Calculated properties

hexagonal Ni2In / hybrid DFT (HSE06) / electronic density of states near the Fermi level (within about 0.2 eV) 0.391 states/eV per atom
Ag1 P2 S6 V1 (space group P2/c, No. 13) / rev-vdW-DF2 / electronic density of states near the Fermi level (within about 0.4 eV) 0.293 states/eV per atom / electron spin polarization in an energy window around EF 33.00 % / maximum site-projected spin moment 1.584 μ_B
S4 Se2 W1 Zr2 (space group P-6m2, No. 187) / GFN1-xTB (tight binding) (remark: doubtful: it relaxed to a cell whose proportions differ from the given one's by over 8%) / volume 20.6 Å³/atom
Hf3 Ni1 O1 (space group Cmcm, No. 63) / PET-OMAD-S (machine-learned potential) / polycrystalline shear modulus in the Voigt-Reuss-Hill approximation 75.23 GPa / Young's modulus (Voigt–Reuss–Hill average) 195.2 GPa / Hill-averaged Poisson ratio 0.297 / polycrystalline longitudinal sound velocity 4.413 km/s / transverse sound velocity vt of the polycrystalline aggregate 2.371 km/s / Debye characteristic temperature from elastic data 318.6 K
Mn3 Ru5 (space group I4/mmm, No. 139) / PBEsol+DMFT (remark: not the ground state) / calculated bandgap 0.00 eV
Cu7 Rh1 (space group Fm-3m, No. 225) / DFT (LDA) (remark: without LO-TO splitting) / highest optical phonon frequency at Γ 296 1/cm
Zr3MoCN3 (space group P4/mmm) / DFT-PBEsol / elastic tensor component C33 653.0 GPa / elastic tensor component C44 132.2 GPa / Hill-averaged Poisson ratio 0.263 / polycrystalline longitudinal sound velocity 7.992 km/s / transverse sound velocity vt of the polycrystalline aggregate 4.530 km/s / Debye characteristic temperature from elastic data 665.2 K
Au1 K1 P1 Se3 (space group C2/m, No. 12), uniaxial [100] strain of +2.4% / MACE-MPA-0 (machine-learned potential) / volume 28.7 Å³/atom